Calculated properties

Crystal  Case  Theory  Remark  Transition level above valence band of Si (+2/+1) [eV]
an O vacancy near the interface of SiO2 on Si(110)  4.7 Å into the amorphous SiO2 from interface 2, at a site bonded to 2 Si  HISS  one site in one model; a metastable level in HSE06; the same calculation in HSE06 missed its lab check  0.75